At the optB86b-vdW on r²SCAN geometries level, Na on Ni's site in NiSi [Pnma] (rich limits set by the pure elements or spontaneous vacancies, ignoring other compounds) (remark: not checked against measurements) shows a dissolution energy of Na from bulk Na (Ni-rich) of 4.09 eV and a dissolution energy of Na from bulk Na (Si-rich) of 3.11 eV. According to HSE06 on r²SCAN geometries, an O atom (bonded to 1 In, 1 Ga and 1 Zn; 3.66 Å from the defect) at an O vacancy holding one H (charge +1; as H on metal; the missing O was bonded to 2 In, 1 Ga and 1 Zn; nearest metals Ga at 1.6 Å, Zn at 2.0 Å, In at 2.2 Å, In at 2.6 Å and Zn at 3.3 Å) in amorphous InGaZnO4 (cooled at 3 K/ps) (remark: such values missed their lab check; a learned potential made the glass; the sign means little, as η is near 1) has a C_Q(¹⁷O) of 3.70 MHz. According to PBEsol on r²SCAN geometries, one O atom replacing one C atom at the (4,2)-type single Shockley SF on (0001) in SiC (silicon carbide) [P6₃mc, #186] (6H polytype, Zhdanov numbers counted towards the Si face, charge 0) (remark: not checked against measurements; a lower structure may be missing) has an E_seg at the site nearest the fault plane, negative for binding of -0.274 eV and a ΔE_seg (most favorable site near the fault, negative = segregation favored) of -0.401 eV. According to DD-r²SCAN, osmium at the indium position (OsIn) in bixbyite indium(III) oxide (in its lowest form at each charge) (remark: the supercell may bias an open shell's anisotropy; not checked against measurements) has an algebraically smallest eigenvalue of P_ij, the elastic dipole tensor, in the +1 charge state with E_F at the valence-band edge (positive if the crystal expands) of -6.4 eV, an elastic dipole P_mid (intermediate eigenvalue, positive for outward expansion of the crystal), charge +1, E_F = VBM of -5.7 eV and a largest eigenvalue of the defect force-dipole tensor at charge +1, with the Fermi level at the valence band edge (positive when the defect expands the lattice) of -4.3 eV. At the DD-PBE0 level, a-In-Ga-Zn-O (In:Ga:Zn = 5:1:3) containing an H_i defect (remark: a learned potential made the glass; not checked against measurements; some of its traps are shallow in r2SCAN, and may ionise in a larger cell) shows a σ[ε(+1/-1)] over samples, each charge at its lowest-energy site of 0.10 eV. At the harmonic transition-state theory on r²SCAN+rVV10//rev-vdW-DF2 level, I atom transfer from adsorbed SiI₃ to the Si-terminated CoSi₂(111) surface, leaving SiI₂* (remark: the same calculation in rev-vdW-DF2 missed its lab check on barriers) shows a log10 of the rate constant of the forward reaction in s⁻¹ at 200 °C of 12.6, a log10 of the rate constant of the forward reaction in s⁻¹ at 300 °C of 12.5, a log10 of the rate constant of the forward reaction in s⁻¹ at 400 °C of 12.5 and a log10 of the backward rate constant in site⁻¹ s⁻¹ at 300 °C and unit coverages of 7.4. At the DFT-r2SCAN level, tungsten at the hafnium position (WHf) in HfZrO₄ (HZO) [Cmmm, #65] (remark: the spin is unsure) shows a m_loc(W), q = -1, PAW-sphere projection of 2.42 μ_B. According to rev-vdW-DF2, the adsorbed acetylacetonato complex Zn(C₂H₅)(acac) on Ir(111) (acac: acetylacetonate) has a minimum adsorbate–surface Zn–Ir distance of 2.50 Å, a minimum adsorbate–surface C–Ir distance of 2.19 Å, a minimum adsorbate–surface O–Ir distance of 2.10 Å, a d(Zn–C) in the adsorbate of 2.37 Å, a longest C-C bond length in the adsorbate of 1.52 Å and a longest intra-adsorbate Zn-O bond length of 2.11 Å. According to DD-PBE0 on r²SCAN geometries, a single K impurity atom in fluorosilicate glass (FSG) (SiOF) with 7% F (Fermi level at mid-gap) (remark: not checked against measurements; the glass is a bond-switching model) has a stable charge state q of 1 e. At the one-shot HSE06 on r²SCAN+rVV10 orbitals and geometries level, a Pca2_1 HfO₂ (101) slab in vacuum (8 cation layers) (polar axis c, with 1 HF taken up on each face per 36 Å² cell) (remark: this method missed its lab check; sensitive to the arrangement of H; the k-mesh can miss a band edge) shows a bulk-referenced ionization potential of the positively polarized surface of 7.35 eV and a bulk-referenced ionization potential of the negatively polarized surface of 9.96 eV. According to HSE06-D3(BJ)//r²SCAN+rVV10, the reaction SiMe3(NMe2) → SiMe3* + NMe2* (opening one of the surface's Si-O bonds; SiMe3(NMe2) = (dimethylamino)trimethylsilane) on α-cristobalite SiO₂(101) with a surface Si-H density of 4.9 nm⁻² (1.63 nm² cell) (remark: not checked against measurements) has an energy of the adsorbed products relative to the separated reactants of 0.72 eV. According to r²SCAN+rVV10, the α-PbO₂ phase of TiO₂ with 1 La substituting for Ti and 1 F for O per 8-formula-unit cell (lowest arrangement found, stress-free, space group P1) (remark: not checked against measurements; the α-PbO2-type cell is partly reconstructed; the α-PbO2-type cell's phonons weren't tested) has an avg. bond distance for Ti of 1.946 Å, an effective CN of Ti atoms of 5.5, an avg. bond distance for La of 2.439 Å and an effective CN of La atoms of 7.4. According to PBEsol + a Boltzmann size-effect model, L12 TiRh₃ (averaged over orientations, single crystal with fully diffuse surfaces) (remark: not checked against measurements; its bulk resistivity comes from a calculation that missed its lab check) has an electrical resistivity at T = 295 K for a square cross-section interconnect line with 5 nm width of 25.3 uOhm cm, an electrical resistivity at T = 295 K for a square cross-section interconnect line with 10 nm width of 18.2 uOhm cm, an electrical resistivity at T = 295 K for a square cross-section interconnect line with 20 nm width of 14.6 uOhm cm and an electrical resistivity at T = 295 K for a square cross-section interconnect line with 50 nm width of 12.5 uOhm cm. According to r²SCAN molecular dynamics, one impact of a neutral 25 eV Ar atom on bare Si(100)-p(2×2) surface with asymmetric dimers (incident along the normal, aimed at a point 0.1 Å from the middle of the widest gap between the top atoms, on a line that passes 2.00 Å from Si 1.4 Å below the top and 0.10 Å from Si 2.7 Å below the top, slab at 0 K, depths below the host's highest atom, negative above it) (remark: one trajectory, not a mean) has an E_k(projectile) at t = 36 fs of 7.10 eV, an E_k(projectile) at t = 50.5 fs of 0.51 eV, an E_k(projectile) at t = 214.5 fs of 0.09 eV, an E_k(projectile) at t = 382.5 fs of 0.16 eV, an E_k(projectile) at t = 547.5 fs of 0.58 eV and an E_k(projectile) at t = 682.5 fs of 0.81 eV. At the ωB97X-D3(BJ) level, gaseous CoOCl⁺ (quartet, cation of: chlorooxocobalt) (remark: a ground state's spin is unsure) shows a harmonic normal-mode frequency no. 1 of 3 counted from the lowest of 182 cm⁻¹, a harmonic normal-mode frequency no. 2 of 3 counted from the lowest of 467 cm⁻¹ and a harmonic normal-mode frequency no. 3 of 3 counted from the lowest of 926 cm⁻¹. At the unimolecular rate theory on ωB97M-V//PBE0-D3(BJ) level, gaseous CH3N(CH3)CHO (10 Pa in 100 Pa of N2) (remark: this method missed its lab check on main-group rates; faster routes may be missing) shows a log10 of the total unimolecular decomposition rate constant in s⁻¹ at 100 °C, one-step channels of -33.5, a log10 of the total unimolecular decomposition rate constant in s⁻¹ at 200 °C, one-step channels of -23.4, a log10 of the total unimolecular decomposition rate constant in s⁻¹ at 300 °C, one-step channels of -16.8, a log10 of the total unimolecular decomposition rate constant in s⁻¹ at 400 °C, one-step channels of -12.2 and a temperature at which the total single-step unimolecular decomposition rate constant reaches 0.01 s⁻¹ of 775 °C.